Compound; Symmetry; System; Method; Remark; Result
Hf2Ta3NbC6; Pm; under biaxial strain of -3% in the (001) plane; r2SCAN; -; average volume per atom 11.1 A^3/atom
TiMo; R-3m; -; optB88-vdW; -; "DOS within ~0.2 eV of EF 1.231 states/eV per atom; average electron speed at the Fermi level 4.103 10⁵ m/s; total energy with respect to the Cmmm structure 238.8 meV/atom"
YScAl2N4; Pmm2; under biaxial strain of -2.25% in the (100) plane; PBE; -; "first-shell Al bond distance (max.) 2.251 Å; ε⊥ (normal to the (100) plane) 0.985 %"
TiSi3O8; P-4m2; uniaxially strained by +2% along [001]; PBEsol; -; "strain-induced change in total energy 1.508 meV/atom; axial stress under uniaxial loading (tensile positive) 1.368 GPa"
CdIn2O4; Fd-3m; using the ZnIn2O4 cell parameters; HSEsol; -; theoretical VBM–CBM gap 2.66 eV
Sn2ZrTiO6; Pmm2; uniaxially strained by +3% along [001]; PBE; -; CBM effective mass 0.34 mₑ
Mo3ReS8; P-6m2; +1.6% biaxial strain in the (0001) plane; optB88-vdW; -; DOS within ~0.4 eV of EF 0.276 states/eV per atom
W2MoGe3Si3; I4mm; under biaxial strain of -1% in the (001) plane; r2SCAN; -; ε⊥ (normal to the (001) plane) 0.408 %
HfAlCSi; R3m; -; PET-OMat-S (machine-learned potential); -; "isotropic shear modulus μ (Hill approximation) 49.45 GPa; E_Hill 132.9 GPa; C11 256.8 GPa; C12 82.80 GPa; C13 85.88 GPa; C33 257.5 GPa"
RbNbO3; Pm-3m; -; GW (G₀W₀@PBE); -; theoretical VBM–CBM gap 2.20 eV
ZrTi2O6; C2; +0.75% biaxial strain in the (100) plane; PBEsol; doubtful; hole effective mass (harmonic mean over directions) 1.753 mₑ
GaB2N2P; P3m1; using the AlB2N2P cell parameters; r2SCAN; -; Debye temperature from elastic constants 871.0 K
ordered Sn0.3Si0.7; R3m; under biaxial strain of -1% in the (0001) plane; PBEsol; -; "lattice parameter a 4.036 Å; c 50.27 Å; crystallographic density Dx 3.882 g/cm^3; mean nearest-neighbour (NN) spacing 2.407 Å; smallest first-neighbour distance of silicon 2.326 Å; first-shell Si bond distance (max.) 2.595 Å"
MnFe6Pt; P4/mmm; -; MACE-MPA-0 (machine-learned potential); -; ΔEf -0.01 eV/atom
Cs6OBr4; R-3c; -; PBE; -; "lattice parameter a 14.01 Å; c 17.62 Å; crystallographic density Dx 3.772 g/cm^3; mean nearest-neighbour (NN) spacing 3.196 Å; smallest first-neighbour distance of cesium 2.904 Å; first-shell Cs bond distance (max.) 2.904 Å"
Ba3Ru2O7; I4/mmm; -; PBE; -; "crystallographic density Dx 6.809 g/cm^3; mean nearest-neighbour (NN) spacing 2.214 Å; lattice parameter a 4.068 Å; c 21.40 Å; avg. 1NN shell distance (Ba site) 2.840 Å"